Compound, Method, Remark, Log10 of the forward rate constant in s⁻¹ (200 °C), Log10 of the forward rate constant in s⁻¹ (300 °C), Log10 of the forward rate constant in s⁻¹ (400 °C), "Log10 of the backward rate constant in s⁻¹ (300 °C, per site at unit coverages)"
elementary step Mo(CO)4* + * → Mo(CO)3* + CO* on Mo(111), harmonic transition-state theory on optB88-vdW//rev-vdW-DF2, the same calculation in rev-vdW-DF2 missed its lab check on barriers, 12.4, 12.5, 12.6, 9.4